DFT results

- a C dangling bond (backed by three Si) near the interface of SiO2 on the polar faces of 4H-SiC (model 2), 0.8 Å into the 4H-SiC from interface 2, the C face, (000-1), of 4H-SiC against SiO2, total charge 0, reaction: C• + H2 → C-H + H: r²SCAN (remark: one path at one site in one model; the start is hardly a minimum; the same calculation in HSE06 missed its lab check) energy barrier from the initial state to the transition state 0.02 eV, reaction energy (negative = exothermic) -0.10 eV
- germanium dangling bond with two Ge neighbors and one O neighbor, near the interface between Ge(001) and GeO2, 0.9 Å into the Ge from interface 1, total charge 0, reaction: Ge• + HF → Ge-F + H: HSE06 (remark: one path at one site in one model; a route with other bond changes is lower; the path isn't fully converged; more than one step, with one saddle converged; not checked against measurements) energy barrier from the initial state to the transition state 1.72 eV
- Si₂Ge≡Si• centre near the interface of SiO2 on Si0.5Ge0.5(001) pseudomorphically strained to Si, 0.8 Å into the Si0.5Ge0.5 from interface 2, total charge 0, reaction: Si-H + H2O → Si-OH + H2: r²SCAN+rVV10 (remark: one path at one site in one model; not checked against measurements) energy barrier from the initial state to the transition state 1.20 eV, barrier height for the reverse reaction 1.38 eV, reaction energy (negative = exothermic) -0.18 eV
- SiO2 on Si0.75Ge0.25(110) strained to Si, Si dangling bond (backed by three Si, a centre of the Pb family) near the interface, 0.9 Å into the Si0.75Ge0.25 from interface 1, total charge 0, reaction: Si-H + HF → Si-F + H2: HISS (remark: one path at one site in one model; not checked against measurements) energy barrier from the initial state to the transition state 1.83 eV, barrier height for the reverse reaction 2.43 eV, reaction energy (negative = exothermic) -0.60 eV
- O vacancy near the interface of orthorhombic Hf0.5Zr0.5O2(100) on amorphous Al2O3, 0.8 Å into the orthorhombic Hf0.5Zr0.5O2 from interface 1, total charge 0, reaction: the O vacancy + H2 → 2 H on its cations: RPBE (remark: one path at one site in one model; the bonds that change differ from those named; the start was held apart, and is no minimum; a carrier stays in the bands, so the reacting atoms have another charge; not checked against measurements) energy barrier from the initial state to the transition state 0.47 eV, reaction energy (negative = exothermic) -0.13 eV
- silicon dangling bond with two Si neighbors and one O neighbor, near the interface between Si(001) and HfSiO4, 0.6 Å into the Si from interface 2, the lower (001) face of Si against HfSiO4, total charge 0, reaction: Si-H → bare Si + H on a nearby anion: r²SCAN (remark: one path at one site in one model; the same calculation in HSE06 missed its lab check) energy barrier from the initial state to the transition state 2.45 eV, barrier height for the reverse reaction 0.55 eV, reaction energy (negative = exothermic) 1.90 eV
- near-interface Si dangling bond with three N back-bonds at Si3N4 on both polar faces of Al0.25Ga0.75N, 5.1 Å into the amorphous Si3N4 from interface 2, the N face, (000-1), of Al0.25Ga0.75N against Si3N4, total charge 0, reaction: Si-H → bare Si + H on a nearby anion: HISS (remark: one path at one site in one model; not checked against measurements) energy barrier from the initial state to the transition state 2.36 eV, barrier height for the reverse reaction 0.76 eV, reaction energy (negative = exothermic) 1.59 eV
- V_O near the m-HfO2(001)/a-SiO2 interface, 0.8 Å into the monoclinic HfO2 from interface 2, total charge 0, reaction: among the atoms of the O vacancy + H2, a step that forms Hf-H: HSE06 (remark: one path at one site in one model; a more direct path may be much lower; the start was held apart, and is no minimum; a doubtful saddle; no saddle lies above both ends; not checked against measurements) energy barrier from the initial state to the transition state 0.00 eV
- near-interface O vacancy in SiO2/Si(001), 5.9 Å into the amorphous SiO2 from interface 1, total charge +1, reaction: Si-H-Si → Si-Si + H on a nearby anion: HISS (remark: one path at one site in one model; not checked against measurements) energy barrier from the initial state to the transition state 2.40 eV, barrier height for the reverse reaction 1.94 eV, reaction energy (negative = exothermic) 0.46 eV
- As dangling bond backed by one As atom, one Ga atom and one In atom near the Al2O3 interface with the As-terminated (001) face of In0.5Ga0.5As, 1.3 Å into the In0.5Ga0.5As from interface 1, the upper As-terminated (001) face of In0.5Ga0.5As against Al2O3, total charge 0, reaction: As-H + NH3 → As-NH2 + H2: HSE06 (remark: one path at one site in one model; may include a change elsewhere in the stack; not checked against measurements) energy barrier from the initial state to the transition state 2.17 eV, barrier height for the reverse reaction 1.00 eV, reaction energy (negative = exothermic) 1.18 eV
- a regular Si-O bond near the interface of SiO2 on the polar faces of GaN, 1.3 Å into the amorphous SiO2 from interface 1, the Ga face, (0001), of GaN against SiO2, total charge 0, reaction: among the atoms of Si-O + HCl, a step that breaks O-H and forms O-H: HSE06 (remark: one path at one site in one model; a more direct path may be much lower; not checked against measurements) energy barrier from the initial state to the transition state 1.10 eV, barrier height for the reverse reaction 1.31 eV
- V_O near the SiO2/Al0.25Ga0.75N interface on the polar faces of Al0.25Ga0.75N, 1.1 Å into the amorphous SiO2 from interface 2, the N face, (000-1), of Al0.25Ga0.75N against SiO2, total charge 0, reaction: Si-Si + H2O → Si-OH + H-Si: r²SCAN (remark: one path at one site in one model; the bonds that change differ from those named; an end point may not be fully relaxed; more than one step, with one saddle converged; the reactants have a lower arrangement; not checked against measurements) energy barrier from the initial state to the transition state 1.69 eV
- near-interface regular Si–O bond, a-Al2O3 on a-SiO2, 0.4 Å into the amorphous Al2O3 from interface 1, total charge 0, reaction: among the atoms of Si-O + a free H atom, a step that breaks Al-O, Al-O and Al-O and forms Al-O and O-H: HISS (remark: one path at one site in one model; a more direct path may be much lower; not checked against measurements) energy barrier from the initial state to the transition state 1.99 eV, barrier height for the reverse reaction 0.89 eV
- germanium dangling bond with two Ge neighbors and one O neighbor, near the interface between Ge(001) and HfO2, 0.4 Å into the Ge from interface 2, the lower (001) face of Ge against HfO2, total charge 0, reaction: Ge-H + H′2 → Ge-H′ + HH′: r²SCAN+rVV10 (remark: one path at one site in one model; an end point may not be fully relaxed; more than one step, with one saddle converged; the path dips below its start; not checked against measurements) energy barrier from the initial state to the transition state 0.61 eV
- an O vacancy near the interface of amorphous Hf0.5Zr0.5O2 on amorphous SiO2, 0.3 Å into the amorphous Hf0.5Zr0.5O2 from interface 1, total charge 0, reaction: the O vacancy + H2 → 2 H on its cations: r²SCAN+rVV10 (remark: one path at one site in one model; the H2 is bound to the site; the reactants have a lower arrangement; not checked against measurements) energy barrier from the initial state to the transition state 0.11 eV, reaction energy (negative = exothermic) -1.14 eV
- near-interface O vacancy in HfO2/SiO2/strained Si0.5Ge0.5(001) (in-plane lattice constant of Si), 0.3 Å into the Si0.5Ge0.5 from interface 1, the upper (001) face of Si0.5Ge0.5 against SiO2, total charge 0, reaction: Si-Si + H2O → Si-OH + H-Si: r²SCAN+rVV10 (remark: one path at one site in one model; not checked against measurements) energy barrier from the initial state to the transition state 3.21 eV, barrier height for the reverse reaction 1.60 eV, reaction energy (negative = exothermic) 1.61 eV
- V_O near the a-Al2O3/β-Ga2O3(-201) interface, 3.3 Å into the β-Ga2O3 from interface 1, total charge +2, reaction: H in the O vacancy + H on a nearby anion → the vacancy + H2: r²SCAN (remark: one path at one site in one model; not checked against measurements) energy barrier from the initial state to the transition state 1.62 eV, barrier height for the reverse reaction 0.98 eV, reaction energy (negative = exothermic) 0.64 eV
- Si dangling bond (Si₂Ge back-bonds) near the interface of HfO2/SiO2 with Si0.75Ge0.25(001) strained to the Si lattice, 0.4 Å into the Si0.75Ge0.25 from interface 1, the upper (001) face of Si0.75Ge0.25 against SiO2, total charge 0, reaction: Si• + NH3 → Si-NH2 + H: HISS (remark: one path at one site in one model; the bonds that change differ from those named; the released atom ends up bonded, not free; not checked against measurements) energy barrier from the initial state to the transition state 1.55 eV
- unbroken Si-O bond near the HfO2-on-Si(001) interface, 0.1 Å into the Si from interface 2, the lower (001) face of Si against HfO2, total charge 0, reaction: Si-O + H2 → Si-H + H-O: r²SCAN (remark: one path at one site in one model; not checked against measurements) energy barrier from the initial state to the transition state 2.30 eV
- germanium dangling bond with two Ge neighbors and one O neighbor, near the interface between Ge(001) and Al2O3, 0.3 Å into the Ge from interface 2, the lower (001) face of Ge against Al2O3, total charge 0, reaction: Ge-H + HF → Ge-F + H2: HSE06 (remark: one path at one site in one model; the reactants have a lower arrangement; not checked against measurements) energy barrier from the initial state to the transition state 1.39 eV
- a-La2O3/a-SiO2 interface with a nearby oxygen vacancy, 1.2 Å into the amorphous SiO2 from interface 1, total charge 0, reaction: Si-Si + H2O → Si-OH + H-Si: RPBE (remark: one path at one site in one model; a route with other bond changes is lower; the reactants have a lower arrangement; not checked against measurements) energy barrier from the initial state to the transition state 1.70 eV
- V_O near the a-SiO2/β-Ga2O3(-201) interface, 0.4 Å into the amorphous SiO2 from interface 1, total charge 0, reaction: the O vacancy + H2 → 2 H on its cations: RPBE (remark: one path at one site in one model; not checked against measurements) energy barrier from the initial state to the transition state 0.45 eV, barrier height for the reverse reaction 2.52 eV, reaction energy (negative = exothermic) -2.07 eV
- a Ga dangling bond (backed by three As) near the interface of HfO2 on GaAs(110), 1.0 Å into the GaAs from interface 1, the upper (110) face of GaAs against HfO2, total charge 0, reaction: Ga-H → bare Ga + H in a nearby bond: HSE06 (remark: one path at one site in one model; the bonds that change differ from those named; not checked against measurements) energy barrier from the initial state to the transition state 1.80 eV, barrier height for the reverse reaction 0.63 eV, reaction energy (negative = exothermic) 1.17 eV
- C3≡Si• dangling bond near the Al2O3/4H-SiC(0001) interface, 0.9 Å into the 4H-SiC from interface 1, the Si face, (0001), of 4H-SiC against Al2O3, total charge 0, reaction: Si-H + H′2 → Si-H′ + HH′: r²SCAN+rVV10 (remark: one path at one site in one model; the same calculation in HSE06 missed its lab check) energy barrier from the initial state to the transition state 1.82 eV, barrier height for the reverse reaction 1.81 eV, reaction energy (negative = exothermic) 0.01 eV